RPBE//r²SCAN+rVV10 predicts that the reaction Al(acac)2* + F* + Sn(acac)2(g) → Al(acac)3* + SnF(acac)(g) at a top Al atom (originally bonded to 3 F and 3 O) on fluorinated α-Al2O3(0001), with 10.2 F per nm² (in a rebuilt form of the surface, 1.37 nm² cell) (remark: not checked against measurements; a state may be metastable; crowded by its periodic images; the starting site has a lower form; the surface has many rebuilt forms, and lower ones may exist) has a reaction energy of the ligand's uptake of 1.15 eV.